Computed values

According to LDA, Ag5Sn (R32, no. 155) (remark: without LO-TO splitting) has a highest zone-center phonon of 172 cm⁻¹.
At the r2SCAN+D4 level, K2CuBi (Cmcm, no. 63) (remark: without LO-TO splitting) shows a highest zone-center phonon of 220 cm⁻¹.
At the SevenNet-0 (machine-learned potential) level, Ca5Sb2OTe (P4/mmm, no. 123) (remark: without LO-TO splitting) shows a highest zone-center phonon of 245 cm⁻¹.
At the PET-OMAD-S (machine-learned potential) level, Ti3Te (Pm-3n) (remark: without LO-TO splitting) shows a highest zone-center phonon of 278 cm⁻¹.
At the r2SCAN level, FrPb2F5 (I4/mmm, no. 139) (remark: without LO-TO splitting) shows a highest zone-center phonon of 285 cm⁻¹.
According to HSE06, K2SCl4 (I4/mmm, no. 139) (remark: without LO-TO splitting) has a highest zone-center phonon of 270 cm⁻¹.
According to BEEF-vdW, As3Se2 (R-3m) (remark: without LO-TO splitting) has a highest zone-center phonon of 271 cm⁻¹.
According to HSE06, ScMoSnN (P-3m1, no. 164) (remark: without LO-TO splitting) has a highest zone-center phonon of 485 cm⁻¹.
At the PBEsol level, CsCd2 (Imma, no. 74) (remark: without LO-TO splitting) shows a highest zone-center phonon of 90 cm⁻¹.
At the PET-OMat-S+D3(BJ) (machine-learned potential) level, H5NCl2 (Imm2) (at 8 GPa) (remark: without LO-TO splitting) shows a highest zone-center phonon of 3213 cm⁻¹.
At the PET-OMat-S+D3(BJ) (machine-learned potential) level, AsH (Ama2) (remark: doubtful: it relaxed to a cell whose proportions differ from the given one's by over 8%; without LO-TO splitting) shows a highest zone-center phonon of 2065 cm⁻¹.
At the r2SCAN level, B20 CoGe (P213, no. 198) (remark: without LO-TO splitting) shows a highest zone-center phonon of 297 cm⁻¹.